Q: What does DFT (r2SCAN) give for Cd2Mg2S3Te(11-20) (P3m1) (t_film = 4.2 Å)?
A: The ionisation energy is 6.26 eV.

Task: estimate the r²SCAN+SOC result for V(Sn)× (next to 3 S and 3 Se) in a sheet of PtSn2S4Se2 (27-atom simulation cell) (remark: doubtful).
Answer: ionisation energy 6.23 eV

Q: What does DFT-PBEsol give for Sc2Te3(010) (Immm) (t_film = 11.5 Å)?
A: The ionisation energy is 5.09 eV.

Task: estimate the DFT (r2SCAN) result for the (010) surface of HgZn2SSe2 (Cm) (4.0 Å film).
Answer: ionisation energy 5.97 eV

Task: estimate the r²SCAN+D3(BJ)-ATM result for the (110) surface of CaHe2ZrF6 (Fm-3m) (12.1 Å film).
Answer: ionisation energy 9.16 eV

Q: What does HSEsol give for the (110) surface of Pb2SnS3 (Pmmn) (11.7 Å film)?
A: The ionisation energy is 4.73 eV.

Task: estimate the hybrid DFT (HSE06) result for InAuTe2(100) (P21) (t_film = 13.7 Å).
Answer: ionisation energy 5.49 eV

Q: What does optPBE-vdW give for a (11-20) film of ScCuO2 (about 10 Å thick)?
A: The ionisation energy is 4.54 eV.